harmonic transition-state theory on optB88-vdW//rev-vdW-DF2 predicts that scission of Zr(C2H5)I3* into ZrI3* and C2H5* on Al-terminated ZrAl3 (110) in the D0₂₃ (ZrAl3-type) structure (remark: the same calculation in rev-vdW-DF2 missed its lab check on barriers) has a log10 k_fwd (s⁻¹) at 200 °C of 7.5, a log10 k_fwd (s⁻¹) at 300 °C of 8.6, a log10 k_fwd (s⁻¹) at 400 °C of 9.3 and a log10 of the reverse rate constant in s⁻¹ at 300 °C, per site at unit coverages of 8.9. harmonic transition-state theory on RPBE//rev-vdW-DF2 gives the reaction Al(CH3CH(CH2)CH3)2(hfac)* → Al(CH3CH(CH2)CH3)(hfac)* + CH3CH(CH2)CH3* on Al/Cu-terminated η2-CuAl(001) (axes b < c < a) (hfac: hexafluoroacetylacetonate) (remark: an earlier saddle may be higher) a log10 k_fwd (s⁻¹) at 200 °C of 10.2, a log10 k_fwd (s⁻¹) at 300 °C of 10.6, a log10 k_fwd (s⁻¹) at 400 °C of 10.9, a log10 of the reverse rate constant in s⁻¹ at 300 °C, per site at unit coverages of 2.0 and a log10 of the probability of reaction per surface impingement from the gas at 300 °C of -5.1. harmonic transition-state theory on rev-vdW-DF2 predicts that the reaction Hf(MeCp)2(NH2)* + H* → Hf(MeCp)(NH2)* + MeCpH* on Hf/N-terminated HfN(100) (MeCpH: 1-methylcyclopentadiene) (remark: this method missed its lab check on barriers; the saddle is only one stage's, and another may be higher; DFT didn't follow the whole path) has a base-10 logarithm of the per-site forward rate constant in s⁻¹ at 200 °C and unit coverages of 0.8, a base-10 logarithm of the per-site forward rate constant in s⁻¹ at 300 °C and unit coverages of 3.0, a base-10 logarithm of the per-site forward rate constant in s⁻¹ at 400 °C and unit coverages of 4.5 and a log10 of the reverse rate constant in s⁻¹ at 300 °C, per site at unit coverages of 3.8. harmonic transition-state theory on rev-vdW-DF2 gives the decomposition of surface-bound CHCCHCHO to surface-bound CHCHCCH and oxygen adatom on Rh(100) (remark: this method missed its lab check on barriers) a log10 k_fwd (s⁻¹) at 200 °C of 1.9, a log10 k_fwd (s⁻¹) at 300 °C of 3.9, a log10 k_fwd (s⁻¹) at 400 °C of 5.3 and a log10 of the reverse rate constant in s⁻¹ at 300 °C, per site at unit coverages of 2.0. harmonic transition-state theory on optB88-vdW//rev-vdW-DF2 predicts that chd(ads) → cyclo[CH2CHCHCHCHCH](ads) + H(ads) on C6H6-precovered Mo(110) (1.7 C6H6 per nm²) (1.75 nm² cell, chd: 1,3-cyclohexadiene) (remark: the same calculation in rev-vdW-DF2 missed its lab check on clean surfaces' barriers; may be too fast, as any rise to the separated fragments isn't counted) has a log10 k_fwd (s⁻¹) at 200 °C of 11.7, a log10 k_fwd (s⁻¹) at 300 °C of 12.0 and a log10 k_fwd (s⁻¹) at 400 °C of 12.2. harmonic transition-state theory on optB88-vdW//rev-vdW-DF2 predicts that the step Al(CH3)2ClI* → Al(CH3)ClI* + CH3* on the θ phase of CuAl2, (101) facet, Al/Cu-terminated (remark: the same calculation in rev-vdW-DF2 missed its lab check on barriers; an earlier saddle may be higher) has a log10 k_fwd (s⁻¹) at 200 °C of 5.2, a log10 k_fwd (s⁻¹) at 300 °C of 6.5, a log10 k_fwd (s⁻¹) at 400 °C of 7.4 and a log10 of the reverse rate constant in s⁻¹ at 300 °C, per site at unit coverages of 3.6. harmonic transition-state theory on rev-vdW-DF2 predicts that the reaction Ru(CH3)Cp(CO)2* → Ru(CH3)(CO)2* + (Cp)* on Ru(0001) precovered with 7.5 CO per nm² (supercell area of 1.59 nm²) (remark: this method missed its lab check on clean surfaces' barriers; the barrier may be too high, as the path starts above the reactants' lowest state; the path may rise further; only an estimate, as no saddle converged; may be too fast, as any rise to the separated fragments isn't counted) has a log10 k_fwd (s⁻¹) at 200 °C of 0.0, a log10 k_fwd (s⁻¹) at 300 °C of 2.3, a log10 k_fwd (s⁻¹) at 400 °C of 3.9 and a log10 γ (reaction probability per gas-phase collision with the surface, no blocking by the layer, 300 °C) of 0.0. harmonic transition-state theory on r2SCAN+rVV10//rev-vdW-DF2 predicts that the reaction WO(C2H5)F3* + H* → WOF3* + C2H6* on W(110) (remark: the same calculation in rev-vdW-DF2 missed its lab check on barriers) has a base-10 logarithm of the per-site forward rate constant in s⁻¹ at 200 °C and unit coverages of -0.7, a base-10 logarithm of the per-site forward rate constant in s⁻¹ at 300 °C and unit coverages of 1.8, a base-10 logarithm of the per-site forward rate constant in s⁻¹ at 400 °C and unit coverages of 3.6 and a log10 of the reverse rate constant in s⁻¹ at 300 °C, per site at unit coverages of 0.9.